Calculated properties

DD-PBE0 run on O_i defect in amorphous In-Ga-Zn oxide, cation ratio In:Ga:Zn = 2:1:3, at a site where it rests at charge 0 as a peroxide ion, with O bonded to Zn at 1.95 Å, Zn at 1.97 Å, Zn at 2.43 Å, and O bonded to Zn at 1.95 Å, In at 2.22 Å (remark: a learned potential made the glass; not checked against measurements, and a related check on crystals missed; one site in one model) finished: transition level (−2/0) below E_c = 1.06 eV, transition level (−2/0) above E_v = 1.97 eV
HSE06 hybrid DFT run on substitutional nitrogen impurity (N_O) in low-density (5.53 g cm⁻³) amorphous InGaZnO4, on O site, pre-defect bond distances 1.87 Å to Ga and 2.11/2.24/2.42 Å to In (remark: a learned potential made the glass; not checked against measurements, and a related check on crystals missed; the RPA puts such levels lower in energy; one site in one model; includes a lasting rearrangement of the glass) finished: transition level (−1/+1) below E_c = 0.61 eV
HSE06 hybrid DFT run on interstitial hydrogen in amorphous gallium zinc oxide (Ga:Zn = 1:1), 162-atom supercell, sample 3 (remark: a learned potential made the glass; not checked against measurements; the RPA puts such levels lower in energy) finished: (+1/-1) transition level below the conduction band minimum (most stable site for each charge state, hydride only for charge -1) = -0.07 eV, defect level +1/-1 below E_C (positive = below the CBM), with each charge state at its minimum-energy site = -0.07 eV
DD-PBE0 run on interstitial oxygen in amorphous indium gallium oxide (In:Ga = 1:5), site that forms a peroxide in charge state 0, with one O bonded to Ga at 1.88 Å and In at 2.13 Å and the other to Ga at 1.96 and 1.98 Å (remark: a learned potential made the glass; not checked against measurements, and a related check on crystals missed; a single hole may be bound too weakly; one site in one model) finished: acceptor level (−1/0) below E_c = 1.68 eV, double acceptor level (−2/−1) below E_c = 1.90 eV, acceptor level (−1/0) above E_v = 2.69 eV, double acceptor level (−2/−1) above E_v = 2.48 eV
HSE06 (relaxed in HSE06) run on N-for-O substitution in amorphous In-Ga oxide with 1 In to every 1 Ga, oxygen position formerly bound to one gallium (1.83 Å) and two indium atoms (2.09, 2.10 Å) (remark: a learned potential made the glass; not checked against measurements, and a related check on crystals missed; the RPA puts such levels lower in energy; one site in one model; includes a lasting rearrangement of the glass) finished: transition level (−1/+1) below E_c = 1.17 eV
DD-PBE0 run on nitrogen substituting for oxygen in amorphous indium gallium zinc oxide (In:Ga:Zn = 5:1:6), O site with d(O–Ga) = 1.83 Å, d(O–Zn) = 1.90 Å, d(O–In) = 2.20 Å in the defect-free cell (remark: a learned potential made the glass; not checked against measurements, and a related check on crystals missed; a single hole may be bound too weakly; one site in one model) finished: donor level (0/+1) below E_c = 0.37 eV, acceptor level (−1/0) below E_c = 0.26 eV, donor level (0/+1) above E_v = 2.40 eV, acceptor level (−1/0) above E_v = 2.51 eV
DD-PBE0 run on N on O's site in amorphous In-Ga-Zn oxide (In:Ga:Zn = 3:2:1), at an O site originally bonded to Ga at 1.85 Å, Ga at 1.88 Å, In at 2.20 Å (remark: a learned potential made the glass; not checked against measurements, and a related check on crystals missed; a single hole may be bound too weakly; one site in one model) finished: donor level (0/+1) below E_c = 1.23 eV, acceptor level (−1/0) below E_c = 0.74 eV, donor level (0/+1) above E_v = 2.05 eV, acceptor level (−1/0) above E_v = 2.54 eV
r2SCAN meta-GGA run on interstitial oxygen in amorphous indium gallium oxide (In:Ga = 2:1), site with a peroxo group for q = 0, binding Ga (1.98 Å) and In (2.26 Å) through one O, and two In (2.22, 2.24 Å) through the other (remark: a learned potential made the glass; not checked against measurements, and a related check on crystals missed; a single hole may be bound too weakly; one site in one model) finished: acceptor level (−1/0) below E_c = 0.31 eV, double acceptor level (−2/−1) below E_c = 0.87 eV, acceptor level (−1/0) above E_v = 1.07 eV, double acceptor level (−2/−1) above E_v = 0.51 eV